{"compound": "GaS", "system": "sheet, +4.8% biaxial strain in its plane", "method": "HSEsol", "theoretical smallest valence-to-conduction band gap at the same k-point [eV]": 2.255}
{"compound": "MoW2S6", "space_group": "P3m1", "system": "(0001) plane strained biaxially by -1.5%", "method": "r2SCAN+D3(BJ)", "theoretical smallest valence-to-conduction band gap at the same k-point [eV]": 1.789}
{"compound": "calcium titanium trioxide (CaTiO3)", "space_group": "P4mm", "method": "HSEsol", "theoretical smallest valence-to-conduction band gap at the same k-point [eV]": 4.453, "expt.": "CaTiO3 (orthorhombic perovskite, Pnma): smallest direct gap 3.5 eV (Gamma-Gamma, approximate)"}
{"compound": "15R-carborundum", "method": "HSE03", "theoretical smallest valence-to-conduction band gap at the same k-point [eV]": 4.064, "expt.": "SiC (3C, F-43m): smallest direct gap 5.8 eV (X5v-X1c critical point transition, assigned with band calculation, reflectivity)"}